Computed values

A Zn atom (bonded to 5 O; 3.72 Å from the defect) at an O vacancy holding one H (charge -1; as H on metal; the missing O was bonded to 2 In and 1 Ga; nearest metals In at 1.8 Å, Ga at 2.1 Å, In at 2.4 Å, In at 3.5 Å and Ga at 3.5 Å) in a-InGaZnO4 (cooling rate 270 K/ps) was studied in r2SCAN (remark: not checked against measurements; a learned potential made the glass; it may ionize in a larger cell; metals trap two of the electrons, and in HSE06 such forms are almost never as stable as charge +1; without the cell's charged background, about 0.2 eV higher per unit of positive charge; with the core hole its sign may differ), where its initial-state Zn 1s binding-energy shift (relative to its element's mean in the defect-free film) equals -0.05 eV and its initial-state Zn 1s binding-energy shift (relative to the same atom without the defect) equals -0.31 eV.

Within scalar-relativistic r2SCAN, a neutral K atom interacting with a neutral W atom in vacuum (lowest electronic state found, spin-unrestricted) is found to have an expectation value of S² (2.2 Å apart) of 8.83, an expectation value of S² (2.4 Å apart) of 8.84, an expectation value of S² (2.6 Å apart) of 8.84 and an expectation value of S² (2.8 Å apart) of 8.86.

Within PBEsol, perovskite CaTiO3 ((110) film clamped to the lattice of SrRuO3, space group Pna21, pseudocubic axes a ≤ b) (remark: not checked against measurements) is found to have a lattice constant a of 3.809 Å, a lattice constant b of 3.809 Å, a lattice constant c of 3.900 Å, a volume per formula unit of 56.53 Å³, a mean bond angle at the anions that join octahedra of 153.5 degrees and a largest deviation of a cell angle from 90° of 2.8 degrees.

Within LAK on r2SCAN geometries, an O atom (bonded to 3 Ga at 1.83 to 2.08 Å) in amorphous In-Ga oxide (In:Ga = 1:2) (defect-free, quenched sample 2) (remark: such values missed their lab check; a learned potential made the glass) is found to have a quadrupole coupling C_Q of ¹⁷O of 3.74 MHz.

A free-standing 0.59 nm thick (101) film of MoSi2 [I4/mmm] (6 atomic layers, both faces Si-terminated and cut 0.99 Å above the next Mo layer, with 7.4 O atoms/nm² adsorbed in an ordered layer on the top face, 300 K, current along [1-1-1]) was studied in r2SCAN (remark: not checked against measurements), where its ballistic conductance per width equals 3.10 G₀/nm, its ballistic conductance per cross-sectional area equals 0.405 ×10¹⁵ S/m², its ratio to the bulk's ballistic conductance per area equals 3.00, its ratio to the bulk's conductivity (at the same constant relaxation time) equals 0.962 and its ratio to the clean film's ballistic conductance (along the same crystal direction) equals 0.670.

Within rev-vdW-DF2, CHCCHCHCHC adsorbed on Ir(111) (remark: this method missed its lab check) is found to have a formation energy (against CH4(g) and H2(g)) of 5.26 eV.

Within r2SCAN+rVV10, lone nickel atom on a free-standing one-layer 1H-MoS2 membrane with a small pore of two neighbouring missing S columns (remark: this method missed its lab check) is found to have a binding energy (at its deepest site, against the free atom, positive if bound) of 4.12 eV, an energy relative to the free atom (at the transition state for passing through) of -2.67 eV, an energy relative to bulk Ni (at its deepest site) of 0.72 eV, an energy relative to bulk Ni (at the transition state for passing through) of 2.18 eV, an energy relative to an adatom on the pristine sheet (at its deepest site) of -0.85 eV and an energy relative to an adatom on the pristine sheet (at the transition state for passing through) of 0.61 eV.

Within r2SCAN + harmonic transition-state theory, the Si_3≡Si• defect near the interface of SiO2 on Si-strained Si0.75Ge0.25(001) (0.8 Å into the Si0.75Ge0.25 from interface 2, total charge -1, reaction: Si-H + H in a bond of the channel → bare Si + H2) (remark: one path at one site in one model; the bonds that change differ from those named; the reactants have a lower arrangement; only H's modes are counted; no tunnelling; the same calculation in HSE06 missed its lab check) is found to have a kinetic isotope effect on the forward rate, hydrogen over deuterium (at 125 °C) of 3.4 and a kinetic isotope effect on the forward rate, hydrogen over deuterium (at 400 °C) of 2.1.

a polar orthorhombic Hf0.5Zr0.5O2(001) thin film (space group Pca2_1) with silicon-terminated CoSi2(001) top and bottom electrodes shorted together (8 cation planes thick, ordered alloy, fluorite-type CoSi2 strained to fit the film, abrupt single-domain model, polarization counted from cubic fluorite) was studied in r2SCAN+rVV10 (remark: not checked against measurements), where its mean out-of-plane polar cation-anion offset in the bulk equals 0.29 Å.

Within r2SCAN, a C vacancy near the interface of SiO2 on 4H-SiC(11-20) (3.8 Å into the 4H-SiC from interface 2, at a site bonded to 4 Si, Fermi level at the VBM of 4H-SiC, against graphite) (remark: one site in one model; the carrier is trapped on other atoms nearby; not checked against measurements) is found to have a formation energy (charge -2) of 8.75 eV.

Within HISS, a substitutional iridium impurity at the silicon site (Ir(Si)) in alpha-quartz O2Si [P3221] (net spin 2 μB at charge +1 and 3 μB at charge 0, in a metastable form at charge +1) (remark: from an extrapolated curve; such barriers missed their lab check, and real ones can be far lower) is found to have a classical capture barrier from the configuration-coordinate curves (hole capture at charge 0) of 0.15 eV.

A substitutional tellurium impurity at the carbon site (Te(C)) in 3C-CSi (with the pure elements as reservoirs) was studied in r2SCAN with HSE06 band edges (remark: not converged with the cell's size; an unsure finite-size correction; not checked against measurements), where its formation energy with Fermi level in mid gap equals 5.93 eV and its most stable charge with Fermi level in mid gap equals 2 e.

Within a collision-limit estimate on r2SCAN-D4//PBE0-D3(BJ), the gas-phase reaction PH2(OMe) → PH2 + OMe (remark: not checked against measurements) is found to have a log10 of an upper bound on the high-pressure rate constant in s⁻¹ (200 °C) of -14.6, a log10 of an upper bound on the high-pressure rate constant in s⁻¹ (300 °C) of -8.9 and a log10 of an upper bound on the high-pressure rate constant in s⁻¹ (400 °C) of -4.8.

Within r2SCAN, an In atom (bonded to 5 O; to 6 O without the defect; 2.56 Å from the defect) at an O vacancy holding one H (charge +1; as H on metal; the missing O was bonded to 2 In, 1 Ga and 1 Zn; nearest metals Ga at 2.0 Å, Zn at 2.2 Å, In at 2.4 Å, In at 2.6 Å and In at 2.8 Å) in a-InGaZnO (In:Ga:Zn = 4:1:1) (remark: such values missed their lab check, which had only other elements; a learned potential made the glass) is found to have a quadrupole coupling C_Q of ¹¹⁵In of 189 MHz and a field-gradient asymmetry η of 0.49.

Within PBE0-D3(BJ)//ωB97X-D3(BJ), the gas-phase reaction Al(CH3CH(CH3)O)(CH3)2 + SiH3NHSiH3 → Al(CH3CH(CH3)O)(N(SiH3)2)(CH3) + CH4 (second reactant: a molecular model of an imide bridge; surface modeled: silicon nitride) (remark: not checked against measurements) is found to have a reaction enthalpy at 298 K of -108.5 kJ/mol.

an isolated pair of neutral Cl and As atoms (lowest electronic state found, relative to the separate atoms) was studied in scalar-relativistic MP2 (remark: not checked against measurements), where its interaction energy (0.9 Å apart) equals 145.6 eV, its interaction energy (1 Å apart) equals 96.49 eV, its interaction energy (1.1 Å apart) equals 63.04 eV, its interaction energy (1.2 Å apart) equals 40.03 eV, its interaction energy (1.3 Å apart) equals 24.46 eV and its interaction energy (1.4 Å apart) equals 14.13 eV.